α-cristobalite SiO2(101) with 4.9 single silanols per nm², band of the O-H stretch of weakly hydrogen-bonded OH bonded to Si (the higher in wavenumber of 2 such; 3 modes per cell) at the reacting site before the step O-H* + HfCp2Cl2 → O-Hf(C5H5)2Cl* + HCl, 1.6 nm² cell
functional: rev-vdW-DF2
average length of the bonds undergoing the stretching vibration: 0.976 Å

H/Si(110) (H-capped everywhere but the reacting site), band of the Ge-Si stretch of SiH3 bonded to Ge (one mode per cell) at the reacting site after the step Si2H6(g) → SiH3* + SiH3* (at two bonded surface atoms (bare Si and bare Ge)), 1.3 nm² supercell
functional: PBEsol
remark: the product may have lower forms
average length of the bonds undergoing the stretching vibration: 2.394 Å

(0001) surface of β-Si$_3$N$_4$ bearing 6.0 NH$_2$ and 6.0 NH per square nanometer, band of the N-H stretch of weakly hydrogen-bonded NH bonded to two Si (the higher in wavenumber of 2 such; one mode per cell) at the reacting site before the step N-HfCl3* + NH3 → N-HfCl2(NH2)* + HCl (earlier: HfCl4 binds at N-H and loses Cl as HCl), 1.5 nm² supercell
functional: PBEsol
average length of the bonds undergoing the stretching vibration: 1.026 Å

hydroxylated m-HfO$_2$(-111) with 2.3 terminal and 2.3 bridging OH groups per nm², band of the antisymmetric Mo-O stretch of O bonded to Hf and Mo (mixed with the bend of OH bonded to two Hf; the lower in wavenumber of 2 such; one mode per cell) at the reacting site after the step O-H* + O-MoO2Cl* → (O)2MoO2* + HCl (earlier: MoO2Cl2 binds at O-H and loses Cl as HCl), 1.3 nm² supercell
functional: rev-vdW-DF2
remark: other bonds also changed, which the equation doesn't show; the product may have lower forms
average length of the bonds undergoing the stretching vibration: 1.830 Å

bare amorphous InGaZnO$_4$, band of the antisymmetric Zn-O stretch of O bonded to Al and two Zn (one mode per cell) at the reacting site after the step AlMe2* → AlMe* + Me* (earlier: AlMe3 monomer dissociates at its bond to Me), 1.2 nm² supercell
functional: PBEsol
remark: one small patch, and a learned potential made the glass; the product may have lower forms
average length of the bonds undergoing the stretching vibration: 1.933 Å

NH$_2$/H-terminated GaN(10-10) (one NH$_2$ on each surface Ga, one H on each surface N), band of the Ga-N stretch of NH2 bonded to Ga (mixed with the antisymmetric Ga-N stretch of NH bonded to three Ga; 6 modes per cell), 1.0 nm² supercell
functional: r2SCAN+rVV10
average length of the bonds undergoing the stretching vibration: 1.891 Å
longitudinal interatomic force constant (Cartesian IFC) of the bond: 13.5 eV/Å²
weight of the assigned motion in the band: 79 %

bare iridium (111) substrate, band of the symmetric C-H stretch of CH2 bonded to C and Zn (one mode per cell) at the reacting site before the step ZnEt* → Zn* + Et* (earlier: ZnEt2 dissociates at its bond to Et), 1.0 nm² supercell
functional: PBEsol
average length of the bonds undergoing the stretching vibration: 1.105 Å

bare ruthenium (0001) substrate, band of the C-H stretch of CH3 bonded to N (the highest in wavenumber of 7 such; 2 modes per cell) at the reacting site after the step Ta(NMe2)5 → Ta(NMe2)4* + NMe2*, 1.0 nm² supercell
functional: PBEsol
remark: another conformer than in r2SCAN+rVV10; the product may have lower forms
average length of the bonds undergoing the stretching vibration: 1.101 Å